First-principles data

β-Si3N4 [P6_3/m], carbon interstitial, net spin 1 μB at charge -1 and 0 μB at charge -2, in a metastable form at charge -1 / HSE / offset ΔQ of the potential energy curve minima for charge states -1 and -2 2.94 amu^½ Å / maximum ionic displacement between the -1 and -2 charge states 0.51 angstrom
gas-phase dissociation TeH(SiMe3) → TeH + SiMe3 / ωB97M-V//ωB97X-D3(BJ) (remark: not checked against measurements) / bond dissociation energy D_0 2.94 eV
gaseous AlCl2(SMe), name: dichloro(methanethiolato)aluminium / ωB97M-V//ωB97X-D3(BJ) / S 3p character of the vertically ionized orbital 85 % / H 1s character of the vertically ionized orbital 5 % / Al 3p character of the vertically ionized orbital 4 % / RMS radius of the orbital vacated by vertical ionization 1.5 angstrom
dissociative attachment process e + IrCl3(NH2) → Cl + IrCl2(NH2)⁻ in the gas phase / B2GP-PLYP-D3(BJ)//ωB97X-D3(BJ) (remark: not checked against measurements; spin-contaminated) / thermodynamic threshold energy at 0 K -0.07 eV
Σ7 (21-30)[0001] symmetric tilt grain boundary in hcp Hf / RPBE (remark: not checked against measurements; the work of separation may be too high; may not be converged; may depend on the cell's size) / W_sep 2.94 J/m²
one Au atom on free-standing monolayer 1H-MoTe2 with one Te vacancy in the upper face / rev-vdW-DF2 on r2SCAN+rVV10 geometries (remark: not checked against measurements; from below, a trap on the path costs more to leave) / energy barrier for penetration through the sheet from above, measured from the landing site 3.74 eV / through-sheet diffusion barrier from below, starting at the landing site 1.48 eV
OH-terminated amorphous SiO2 (4.1 OH nm⁻²), reaction [C2H3O2]* + Mo(C6H6)2 → [C2H3O2]Mo(C6H6)* + C6H6 at a full inhibitor layer of acetic acid (bound by AcOH + OH* → C2H3O2* + H2O; 3.4 per nm²), less one molecule per cell,, 1.45 nm² cell, gas at 10 Pa / transition-state theory on HSE06-D3(BJ)//r2SCAN+rVV10 (remark: not checked against measurements; a structure isn't fully relaxed; from a constrained structure, not a true saddle; one patch of a glass that a learned potential made; the slab has a lower form; with estimated vibrations) / log10(net TOF / s⁻¹) at 150 °C, without competing reactions -17.4 / log10(net TOF / s⁻¹) at 250 °C, without competing reactions -14.2 / log10(net TOF / s⁻¹) at 350 °C, without competing reactions -12.0
surface-bound MoO2Br on silicon-terminated tetragonal MoSi2(112) / detailed balance with unit sticking on rev-vdW-DF2 (remark: this method missed its lab check on binding energies; the surface itself rearranges) / log10 of the thermal desorption rate constant k_des in s⁻¹ at 200 °C -32.4 / log10 of the thermal desorption rate constant k_des in s⁻¹ at 300 °C -23.5 / log10 of the thermal desorption rate constant k_des in s⁻¹ at 400 °C -17.2